tetragonal ordered Ga0.5Al0.5As [P-4m2], [100]–[001] shear strain: +3.6% by AM05 -> calculated band gap 0.93 eV
orthorhombic Fe3PtPdNi7 [Fmmm] by PET-OMat-S (machine-learned potential) -> volume 11.9 Å³/atom
tetragonal Hf2VRu [P4/mmm] by r2SCAN (remark: not the ground state) -> density 12.00 g/cm³, mean distance to the nearest neighbour 2.828 Å, lattice constant a 3.282 Å, lattice constant c 6.541 Å, mean distance from the V site to its 14 nearest neighbours 3.039 Å
tetragonal SrRhIrGe2 [I-4m2], +1.5% equibiaxial strain in (110), other strain components zero by r2SCAN -> calculated band gap 0.00 eV
orthorhombic RuNiCu5Al [Pmm2], at p = 2 GPa by r2SCAN -> density of states within about 0.2 eV of the Fermi level 0.719 states/eV per atom
orthorhombic CuRhNi2Al2 [Amm2] by MACE-MPA-0 (machine-learned potential) (remark: without LO-TO splitting) -> top optical phonon 309 cm-1
layered perovskite Sr2MoO4 [I4/mmm] by PBEsol -> energy of formation -2.61 eV/atom
ScFe2Ga4 [I4/mmm], at 8 GPa by PBEsol -> density of states within about 0.2 eV of the Fermi level 0.594 states/eV per atom, spin polarisation near the Fermi level -3.32 %, largest spin moment on one atom 1.614 μB
TaPd2Cu [I4/mmm] by LDA -> volume 13.9 Å³/atom
ZrTa2Fe3 [P4/mmm] by OFR2 -> net moment 0.35 μB/atom
cubic Li3MgO [Pm-3m] by HSE06 -> bulk modulus 38 GPa
tetragonal HfTiZr2Ta4Ge4 [P4mm], uniaxially strained by -1% along [100] by PET-MAD-S 1.6 (machine-learned potential) -> volume 18.2 Å³/atom
rhombohedral Fe3Cu4 [R3], (10-10) biaxial strain, ε = +4.5% by HSE06 -> net moment 1.32 μB/atom
monoclinic Sc6Bi2SbTe3 [C2/m] by r2SCAN -> density of states within about 0.4 eV of the Fermi level 0.574 states/eV per atom
CoIrPt2Cu2 [C2/m] by rMS-RPBEl -> net moment 0.45 μB/atom
trigonal Y2Se3 [P-3m1], [1-100]–[0001] shear strain: +0.75% by HSE06 -> onset of strong absorption (10 per μm) 2.764 eV, reflectance at 589 nm 27.86 %, refractive index at 589 nm 3.236, extinction coefficient at 589 nm 0.000, refractive index at 193 nm 2.070, extinction coefficient at 193 nm 2.213